DFT results

When orthorhombic MgSn2S3 (Pnma) is calculated with HSE06 hybrid DFT, the ΔH_f is -0.7 eV atom⁻¹.
We ran r2SCAN meta-GGA on cubic SrPdSi (P213) and found that its ΔH_f is -0.8 eV atom⁻¹.